Simulation summary

Task: estimate the rev-vdW-DF2 result for SiHCl2 adsorbed on Si-terminated CoSi2(111) precovered with 0.7 iPr-dad per nm² (1.49 nm² cell, iPr-dad: 1,4-diisopropyl-1,4-diazabutadiene).
Answer: shortest bond from adsorbate Si to surface Co 2.29 Å, shortest bond from adsorbate Si to surface Si 2.84 Å, Cl-Si bond length within the adsorbate 2.13 Å and Si-H bond length within the adsorbate 1.50 Å